vdW-DF-C09 gives ZnLaSn (I4/mmm) a volume of 25 Å³ per atom.
PBEsol predicts that Ti2V3W (R-3m) has a volume of 15 Å³ per atom.
r2SCAN+SOC gives Ta2Sn (I4/mmm) a volume of 19 Å³ per atom.
PET-OMat-S (machine-learned potential) predicts that Si<sub>5</sub>GeC<sub>4</sub> (Imm2) has a volume of 12 Å³ per atom.
PET-OMat-S (machine-learned potential) gives CuAlSeTe (I212121) a volume of 25 Å³ per atom.
HSE06 gives Cd<sub>3</sub>Mg<sub>2</sub>S<sub>3</sub>Te<sub>2</sub> (R3m) a volume of 28 Å³ per atom.
PET-MAD-S 1.6 (machine-learned potential) gives InAuSc (P6<sub>3</sub>/mmc) a volume of 20 Å³ per atom.
MACE-MPA-0 (machine-learned potential) gives Zr<sub>3</sub>GeSi (Cmmm) a volume of 19 Å³ per atom.
MACE-MPA-0 (machine-learned potential) gives PdV<sub>8</sub> (I4/mmm) a volume of 13 Å³ per atom.
PBEsol predicts that IrAgCs<sub>2</sub>Cl<sub>6</sub> (Fm-3m) has a volume of 25 Å³ per atom.
PBEsol predicts that Al<sub>4</sub>P<sub>3</sub>As (P3m1) has a volume of 21 Å³ per atom.
rSCAN gives AgAu2VSe4 (P-42m) a volume of 28 Å³ per atom.
PBEsol gives Zn<sub>2</sub>Cd<sub>3</sub>MgS<sub>6</sub> (Cm) a volume of 22 Å³ per atom.
PET-OMAD-S (machine-learned potential) predicts that Al<sub>3</sub>Zr<sub>2</sub>Sc (Imma) has a volume of 19 Å³ per atom.
r2SCAN gives NiK<sub>2</sub>Cl<sub>5</sub> (I4mm) a volume of 27 Å³ per atom.
r2SCAN predicts that Pb<sub>2</sub>ZnCdAs<sub>4</sub> (I-4) has a volume of 28 Å³ per atom.
PBEsol predicts that W<sub>4</sub>V<sub>5</sub>Ta (P4/mmm) has a volume of 14 Å³ per atom.
PBEsol gives IrYO<sub>4</sub> (P2<sub>1</sub>/c) a volume of 12 Å³ per atom.
r2SCAN+D3(BJ)-ATM predicts that PtTa<sub>5</sub> (Cmmm) has a volume of 17 Å³ per atom.
SevenNet-0+D3(BJ) (machine-learned potential) predicts that Zr<sub>2</sub>SeS (Pc) has a volume of 19 Å³ per atom.
r2SCAN gives InAl<sub>3</sub>Cu<sub>2</sub>Au<sub>2</sub>Te<sub>8</sub> (C2) a volume of 29 Å³ per atom.
PBEsol predicts that Li2TiO3 (C2/c) has a volume of 9 Å³ per atom.
HSE06 predicts that Mg<sub>2</sub>HgSeSTe (Cm) has a volume of 28 Å³ per atom.
PBEsol predicts that Cu<sub>6</sub>Se<sub>3</sub>SCl<sub>4</sub> (R3) has a volume of 21 Å³ per atom.